Simulation summary

Crystal  Space group  System  Functional  Remark  Formation energy from the elements [eV per atom]  lab value
ordered CdTe0.125Se0.875  P3m1  -  PET-MAD-S 1.6+D3(BJ) (machine-learned potential)  -  -0.71  -
CdZnGeO4  Imma  -  MACE-MPA-0 (machine-learned potential)  -  -1.56  -
Ca2Pb3Sn3 intermetallic  P-4m2  -  PET-OMat-S (machine-learned potential)  -  -0.34  -
sinoite (Si2N2O)  -  -  MS2  doubtful: it includes the strain energy of another functional's geometry  -1.73  formation enthalpy -887.5 kJ/mol (sinoite, 298.15 K)
LiNbO3-type MnSnO3  -  -  PBEsol  not the ground state  -1.52  -
Lu2Si4TaNbO16  P-4m2  -  MACE-MPA-0 (machine-learned potential)  -  -3.11  -
yttrium oxide Y2O3  R-3c  -  PBE  -  -3.55  Y2O3 (α, Ia-3): formation enthalpy -1905.4 kJ/mol, or -3.9496 eV/atom (298 K)
vanadium tungsten nitride VWN2  Imm2  -  vdW-DF-C09  doubtful: it includes the strain energy of another functional's geometry  -1.21  -
PdTaNbS6  Cm  -  PBE+D3(BJ)  -  -0.94  -
Mn3Fe3Sb2P  P-6  -  LDA  doubtful: it includes the strain energy of another functional's geometry  0.07  -
BaSO3  Pnma  -  SevenNet-l3i5 (machine-learned potential)  -  -2.19  BaSO3 (P21/m): formation enthalpy -282.6 kcal/mol, or -2.451 eV/atom (298 K)
orthorhombic NiGe  -  -  PBE  -  -0.31  -
platinum nickel palladium silicide Pt2NiPdSi4  Pm  -  PET-OMat-S (machine-learned potential)  -  -0.58  -
Hf2SSeTe2  Cm  -  PET-OMat-S (machine-learned potential)  doubtful: it includes the strain energy of another functional's geometry  -1.12  -
Ta2O5  Cm  -  SevenNet-0+D3(BJ) (machine-learned potential)  -  -2.82  Ta2O5 (phase not stated): formation enthalpy -2090.9 kJ/mol (298 K)
lanthanum hafnium zirconium oxide La4HfZr2O12  R-3  -  PBE  doubtful: it includes the strain energy of another functional's geometry  -3.53  -
Ca2MgCdN2I2  Cmm2  -  PBEsol  -  -0.76  -
Ti3SiO8  Immm  -  MACE-MPA-0+D3(BJ) (machine-learned potential)  -  -3.11  -
tungsten molybdenum carbide WMoC  Pnc2  -  r2SCAN+rVV10  doubtful: it includes the strain energy of another functional's geometry  -0.11  -
strontium gallium aluminum arsenide SrGaAl2As  P3m1  -  r²SCAN  -  -0.51  -
VSSe  P6_3mc  2D slab, 1L  MACE-MPA-0 (machine-learned potential)  doubtful: it includes the strain energy of another functional's geometry  -0.79  -
ordered Si2.5Ge0.5C2  I-4  -  r²SCAN  doubtful: it includes the strain energy of another functional's geometry  -0.02  -
TaNbN2  P-6m2  -  PBEsol  -  -1.37  -
tungsten molybdenum nitride WMoN  Imma  -  PBEsol  -  -0.36  -